Simulation summary

r²SCAN+rVV10 gives a neutral Se vacancy in MgZnSe2 (Cm) (under Se-rich growth conditions, 2a site at x = 0.93, y = 0, z = 0.32) a formation energy of 4.03 eV. DFT (r2SCAN) gives an excess electron self-trapped as a small polaron in SrSc2(SeO3)4 (P-1) a trapping energy of 1.65 eV, a depth of the level below the bottom of the conduction band of 4.19 eV, a distortion energy E_dist of 2.54 eV and a hopping energy barrier E_hop of 1.02 eV. r²SCAN on a learned potential's paths gives V_{Mn} migration in D019 Mn3Ge (path: the easiest) an E_m of 0.71 eV. DFT (r2SCAN) gives a random alloy of Y0.25Ca0.75B6 (Pm-3m) a mean separation between nearest-neighbor yttrium and boron atoms of 3.02 Å and a mean separation between nearest-neighbor calcium and boron atoms of 3.03 Å.